PET-OMat-S (machine-learned potential) predicts that TaPd in P4/nmm (+3% (001) biaxial strain) has an energy relative to the unstrained cell of 25.77 meV/atom and a mean in-plane stress, positive in tension of 8.244 GPa.
DFT (r2SCAN) gives BaCaTe2 in P4/mmm (at the lattice parameters of SrCaTe2) a mean distance to the nearest neighbour of 3.280 Å and a mean distance from the Ba site to its 6 nearest neighbours of 3.281 Å.
SevenNet-0 (machine-learned potential) gives WIr7 in Fm-3m a volume of 14.8 Å³ per atom.
DFT (PBEsol) predicts that Cu4MnSe4 in I-42m (at 8 GPa) has a lowest optical phonon at the zone centre (negative if imaginary) of 51.59 cm⁻¹.
SevenNet-l3i5 (machine-learned potential) predicts that SbB3P2As2 in P3m1 (at the lattice parameters of AlB3P2As2) (remark: doubtful: it relaxed to a cell whose proportions differ from the given one's by over 8%; without LO-TO splitting) has a top optical phonon of 748 cm⁻¹.
DFT (r2SCAN) gives Rb2HSeI in P2_1/m a density of 3.313 g/cm³, a mean distance to the nearest neighbour of 2.573 Å, a lattice constant a of 7.284 Å, a lattice constant b of 5.330 Å, a lattice constant c of 9.838 Å and a β of the conventional cell of 97.39 °.
DFT (r2SCAN) gives Ca2Cd2AsS2Cl in Imm2 (at the lattice parameters of Ca2Mg2AsS2Cl) a lowest optical phonon at the zone centre (negative if imaginary) of 21.33 cm⁻¹.
hybrid DFT (HSE06) gives GeSiC in P3m1 (at 9 GPa) a computed band gap of 0.00 eV.
DFT (LDA) gives B4PAsSb2 in Pmm2 (at 6 GPa) a computed smallest direct gap of 0.290 eV.
PET-OMat-S (machine-learned potential) predicts that V3ZnCu in I4mm has an energy of formation of 0.01 eV per atom.
SevenNet-l3i5 (machine-learned potential) gives LaScO2 in R-3m (remark: without LO-TO splitting) a top optical phonon of 562 cm⁻¹.
DFT (r2SCAN) gives Sr2Bi3 in Immm (on the lattice of Ba2Bi3) (remark: without LO-TO splitting) a top optical phonon of 100 cm⁻¹.
HSE06+BSE predicts that HfSnO4 in I-4m2 (+0.8% biaxial strain in the (110) plane) has a binding energy of the lowest direct exciton of 0.426 eV, an energy of the lowest bright exciton of 4.636 eV and a refractive index at 589 nm with excitons of 2.046.
hybrid DFT (HSE06) predicts that SbAsBi6 in R3m has an energy of formation of 0.01 eV per atom.
DFT (PBEsol) gives Cu3NCl2I in Pm an energy of formation of -0.06 eV per atom.
PET-OMat-S (machine-learned potential) gives PbSnSeS in Pmm2 a highest zone-centre vibration of the computed cell of 190.2 cm⁻¹.
DFT (PBEsol) gives Hf2ZrGa3Al6 in Fmmm a lowest optical phonon at the zone centre (negative if imaginary) of 75.23 cm⁻¹.
r2SCAN+rVV10 gives InGaScP3 in P63mc a computed smallest direct gap of 1.290 eV.
r2SCAN+D3(BJ)-ATM predicts that Rb2TlSbO4 in Imm2 has an energy of formation of -1.51 eV per atom.
GW (G0W0 from r2SCAN) predicts that Ge3Si5 in I-42m has a computed band gap of 1.05 eV.
DFT (r2SCAN) predicts that K2Li4LaAcAs4 in C2/m has a lattice constant a of 19.08 Å, a lattice constant b of 4.491 Å, a lattice constant c of 7.785 Å, a density of 4.207 g/cm³, a mean distance to the nearest neighbour of 2.822 Å and a β of the conventional cell of 114.1 °.
DFT (PBEsol) gives Al3PSb2 in I-4m2 (+0.5% (110) biaxial strain) a lowest optical phonon at the zone centre (negative if imaginary) of 58.23 cm⁻¹, a mean lattice thermal conductivity at 300 K of 22.55 W/(m K), a lattice thermal conductivity across the c axis at 300 K of 25.20 W/(m K) and a mean lattice thermal conductivity at 300 K with a single isotope of each element of 22.88 W/(m K).
optB88-vdW predicts that Li2ZnSiS4 in I-4 has a volume of 19.5 Å³ per atom.
DFT (r2SCAN) predicts that B3NP2 in Imm2 ([001] axis strained uniaxially by +2.4%) has a lowest optical phonon at the zone centre (negative if imaginary) of 308.9 cm⁻¹, a mean lattice thermal conductivity at 300 K of 85.33 W/(m K) and a mean lattice thermal conductivity at 300 K with a single isotope of each element of 89.60 W/(m K).
DFT (r2SCAN) predicts that ScZn3AlO6 in R3m has a lowest optical phonon at the zone centre (negative if imaginary) of 62.21 cm⁻¹, a mean electronic relative permittivity of 3.820, a long-wavelength refractive index (mean over directions) of 1.954 and a birefringence (extraordinary less ordinary index) of -0.038.
DFT (r2SCAN) predicts that AgPt5 in C2/m has a volume of 15.5 Å³ per atom.
HSEsol predicts that NaYIn2Br6 in R3 has a computed band gap of 4.15 eV.
HSE12s predicts that NaBiSe2 in R-3m has a computed smallest direct gap of 1.882 eV.
GLLB-SC predicts that chalcopyrite zinc silicon nitride has a hole mass (harmonic mean over directions) of 1.364 m_e.
PET-OMat-S (machine-learned potential) gives Ba2Pt3Ga in Pmm2 an energy of formation of -0.73 eV per atom.
DFT (r2SCAN) gives Zr2O in P-3m1 a volume of 16.1 Å³ per atom.
r2SCAN+rVV10 predicts that Heusler Co2MnTi (remark: doubtful) has an energy of formation of -0.42 eV per atom.